Calculated properties

[r²SCAN + dilute-defect thermodynamics] cubic trinickel silicide (space group Pm-3m, no. 221), missing nickel atom (remark: not checked against measurements): low-T effective defect formation energy, E_f^eff, for the on-stoichiometry crystal = 1.48 eV
[r²SCAN + dilute-defect thermodynamics] orthorhombic titanium disilicide (space group Fddd, no. 70), missing titanium atom, with a the shortest axis and c the longest (remark: not checked against measurements): low-T effective defect formation energy, E_f^eff, for the on-stoichiometry crystal = 2.50 eV
[PBEsol + dilute-defect thermodynamics] orthorhombic Al6Re (space group Cmcm, no. 63), antisite aluminum on the rhenium sublattice (remark: not checked against measurements): low-T effective defect formation energy, E_f^eff, for the on-stoichiometry crystal = 1.28 eV
[PBEsol + dilute-defect thermodynamics] cubic PdAl (space group P213, no. 198), antisite aluminum on the palladium sublattice (remark: not checked against measurements): low-T effective defect formation energy, E_f^eff, for the on-stoichiometry crystal = 1.60 eV
[RPBE + dilute-defect thermodynamics] monoclinic CuAl (space group C2/m, no. 12), antisite copper on the aluminum sublattice, the 4i Al site whose nearest neighbor is Cu at 2.43 Å, cell with β = 125° (remark: not checked against measurements): low-T effective defect formation energy, E_f^eff, for the on-stoichiometry crystal = 0.64 eV
[PBEsol + dilute-defect thermodynamics] NiAl (space group Pm-3m), interstitial Al (remark: not checked against measurements; a host atom left its site as it relaxed; may not be converged with the cell's size; may depend on the cell's size): low-T effective defect formation energy, E_f^eff, for the on-stoichiometry crystal = 5.67 eV
[PBEsol + dilute-defect thermodynamics] IrAl (space group Pm-3m), Al on Ir's site (remark: not checked against measurements; defects are too plentiful for the dilute model): low-T effective defect formation energy, E_f^eff, for the on-stoichiometry crystal = 2.99 eV
[RPBE + dilute-defect thermodynamics] tetragonal tungsten silicide (space group I4/mmm, no. 139), missing silicon atom (remark: not checked against measurements; may not be converged with the cell's size): low-T effective defect formation energy, E_f^eff, for the on-stoichiometry crystal = 1.75 eV
[RPBE + dilute-defect thermodynamics] hexagonal Al5W (space group P6322, no. 182), tungsten interstitial (remark: not checked against measurements; a host atom left its site as it relaxed; may depend on the cell's size): low-T effective defect formation energy, E_f^eff, for the on-stoichiometry crystal = 5.65 eV
[PBEsol + dilute-defect thermodynamics] Pd2Si (space group P-62m), interstitial Si (remark: not checked against measurements; the crystal distorts easily, so it may depend on the cell; a host atom left its site as it relaxed; may not be converged with the cell's size; may depend on the cell's size): low-T effective defect formation energy, E_f^eff, for the on-stoichiometry crystal = 0.92 eV
[PBEsol + dilute-defect thermodynamics] orthorhombic scandium monosilicide (space group Cmcm, no. 63), missing silicon atom (remark: not checked against measurements; it's magnetic in only some functionals): low-T effective defect formation energy, E_f^eff, for the on-stoichiometry crystal = 2.26 eV
[RPBE + dilute-defect thermodynamics] HfAl (space group Cmcm), interstitial Al (remark: not checked against measurements): low-T effective defect formation energy, E_f^eff, for the on-stoichiometry crystal = 3.07 eV